Computed values

CaNiCuSi (space group P-6m2) | SCAN+rVV10 | N(E) within ~0.2 eV of EF 0.433 states/eV per atom
Pb3Sn2Se2Te3 (space group Imm2) | DFT-PBEsol | average volume per atom 30.5 Å3/atom
rhombohedral AuCa2B (space group R3m), at the lattice parameters of Ca2IrB | rev-vdW-DF2 | calculated bandgap energy 0.00 eV
trigonal GaSrAs (space group P3m1) | GLLB-SC | calculated bandgap energy 0.73 eV
tetragonal Ti2Ba3Te6 (space group I4/mmm) | DFT (r2SCAN) (remark: doubtful: the cell isn't fully relaxed) | ΔEf -1.43 eV/atom
tetragonal In2CuAsTe2 (space group I-4m2) | vdW-DF2 | ΔEf -0.27 eV/atom
wolframite-type gallium orthotantalate (space group P2/c) | MACE-MPA-0 (machine-learned potential) (remark: without LO-TO splitting) | top zone-centre optical mode 796 cm⁻¹
monoclinic Bi2Pd8PtNi (space group C2/m), pressure: 1.5 GPa | hybrid DFT (HSE06) | N(E) within ~0.4 eV of EF 0.503 states/eV per atom
BSi2As (space group I-42d), +1% biaxial strain in the (100) plane, other dimensions held | Hartree-Fock | elastic strain energy 3.031 meV atom⁻¹ | average in-plane stress (σxx + σyy)/2 (tensile > 0) 2.844 GPa
InSnSb (space group P3m1), -1.5% uniaxial strain along [0001] | WC (remark: doubtful) | mean Fermi speed 8.141 10⁵ m/s
rock-salt ScN (space group Fm-3m) | RPA@r2SCAN | ΔEf -2.10 eV/atom [experiment: formation enthalpy -75 kcal/mol (298 K)]
orthorhombic AtF3 (space group Cmcm) | rVV10 | calculated bandgap energy 1.22 eV